DFT results

Within HSE06@PBE, a (001)-oriented surface of monoclinic zirconia (space group P21/c) (5.2-Å-thick slab) is found to have an ionization energy of 8.3 eV.

Within r²SCAN, a (11-20)-oriented surface of hexagonal ordered Hf0.5Zr0.5N (space group P-6m2) (6.3-Å-thick slab) is found to have a work function of 3.9 eV.

Within Stillinger-Weber (force field), a (100)-oriented surface of tetragonal Cd3SSe2 (space group I-4m2) (8.6-Å-thick slab) is found to have a surface energy of 0.8 J/m2.

cubic ordered InAs0.25P0.75 (space group P-43m) was studied in GFN1-xTB (tight binding), where its shear modulus (Hill average) equals 21.79 GPa, its Young's modulus (Hill average) equals 58.71 GPa, its energy of mixing from InAs and InP in the F-43m structure equals -19.45 meV/atom, its Poisson's ratio (Hill average) equals 0.347, its Vickers hardness (empirical estimate) equals 3.291 GPa and its longitudinal speed of sound in a polycrystal equals 4.385 km/s.

A neutral N interstitial defect in tetragonal WGeSi (space group I4mm) (27-atom simulation cell, with respect to the elemental phases) was studied in GGA-PBE (remark: doubtful: it includes the strain energy of another functional's geometry), where its formation energy equals 2.3 eV.

A (001)-oriented surface of orthorhombic YSc2N3 (space group Cmcm) (11.7-Å-thick slab) was studied in MACE-MPA-0 (machine-learned potential), where its surface energy equals 1.2 J/m2.

Within HSE, a sheet of ZrSSe (space group P-3m1) (2 layers) is found to have a theoretical smallest direct gap of 2.013 eV.

An atomically thin sheet of ordered GaSe0.5S0.5 was studied in PBE+D3, where its ionization energy equals 6.0 eV.

A neutral Br interstitial in HfZrBr8 (space group P2) (30-atom cell) was studied in HSE06@PBE, where its theoretical widest gap near the Fermi level equals 2.012 eV, its theoretical gap between filled and empty levels equals 1.408 eV, its net spin moment of the cell equals 1 μB and its largest spin moment on one atom equals 0.306 μB.

The (001) surface of InGaAlN3 (space group P21) (14.7 Å film) was studied in HSE06@PBE, where its electron affinity equals 4.2 eV.

Hf2GeSiO8 (space group C2/m) was studied in MACE-MPA-0 (machine-learned potential), where its bulk modulus equals 213 GPa.

Within PBE0@PBE, the (010) surface of MgCd3O4 (space group Amm2) (13.0 Å film) is found to have a theoretical smallest direct gap of 2.279 eV.

An atomically thin sheet of monoclinic ordered MoS1.5Se0.5 (space group P21/m) (layer count 3) was studied in r²SCAN+rVV10, where its hole mass (harmonic mean over directions) equals 0.880 m_e.

A sheet of PbSb2Te4 (space group R-3m) (1 layer) was studied in rev-vdW-DF2, where its formation energy equals -0.1 eV/atom.

Within WC, Lu2ScTaO7 (space group Ama2) is found to have a hole mass (harmonic mean over directions) of 1.624 m_e.

Within rVV10, LaRhSi3 (space group I4mm) is found to have a density of states within about 0.2 eV of the Fermi level of 0.354 states/eV per atom.

Within PBE+D3(BJ), an atomically thin sheet of monoclinic MoReSe4 (space group C2/m) (layer number N = 1) is found to have a formation energy of -0.3 eV/atom.

Within GGA-PBEsol, AlGaNP (space group Pmn21) is found to have a theoretical band gap of 0.0 eV.

Within GGA-PBEsol, a neutral Si antisite on the Ti site in orthorhombic ordered Hf0.5Ti0.5Si2 (space group F222) (36-atom supercell) is found to have a density of states within about 0.4 eV of the Fermi level of 0.368 states/eV per atom.

tetragonal silicon disulfide was studied in GW (G0W0 from PBE), where its theoretical band gap equals 4.2 eV.

Within PET-OMat-S (machine-learned potential), MgCd2ZnTe3S (space group P1) is found to have a bulk modulus of 40 GPa.

Within GGA-PBE, a (10-10)-oriented surface of rhombohedral ordered Ta0.5Nb0.5C (space group R-3m) (5.5-Å-thick slab) is found to have a mean distance to the nearest neighbour of 2.051 Å, a distance between the film's outermost nuclei of 4.325 Å and a shortest distance between two atoms of 2.016 Å.

Within GGA-PBE, hexagonal Sc2SeTe2 (space group P-6m2) is found to have an elastic constant C44 of 13.73 GPa, a Poisson's ratio (Hill average) of 0.347, a longitudinal speed of sound in a polycrystal of 3.965 km/s, a transverse speed of sound in a polycrystal of 1.918 km/s and an elastic Debye temperature of 203.9 K.

Within GGA-PBE, orthorhombic Ni2GaAs (space group Pmc21) is found to have a density of states within about 0.2 eV of the Fermi level of 0.375 states/eV per atom.

Within GGA-PBE, a neutral N antisite on the C site (site 2 of 2) in rhombohedral Ti4C3N (space group R-3m) (32-atom supercell) is found to have a density of states within about 0.4 eV of the Fermi level of 0.253 states/eV per atom.

A (100)-oriented surface of orthorhombic NbW (space group Cmmm) (8.0-Å-thick slab) was studied in PW91, where its theoretical band gap equals 0.0 eV.

Within HSE06@PBE, tetragonal ZnAlGaSe4 (space group I-4) is found to have a theoretical band gap of 2.9 eV.

Within GGA-PBEsol, trigonal ordered Si0.25Ge0.75 (space group P3m1) is found to have a lattice constant a of 3.951 Å and a lattice constant c of 19.52 Å.

Substitutional Au in fcc platinum (1 out of 27) was studied in GGA-PBE, where its lattice constant a equals 3.975 Å, its mean distance from the doped site to its 12 nearest neighbours equals 2.820 Å and its change in volume per atom equals 0.487 %.

A (010)-oriented surface of monoclinic ordered In0.5Ga0.5Sb (space group Cm) (8.6-Å-thick slab) was studied in LDA, where its work function equals 4.5 eV.

Within GGA-PBEsol, a (11-20)-oriented surface of trigonal Ga3NAs2 (space group P3m1) (7.5-Å-thick slab) is found to have a surface energy of 0.3 J/m2.

Within PW91, ScInAlGaO6 (space group R3) is found to have a theoretical band gap of 3.2 eV.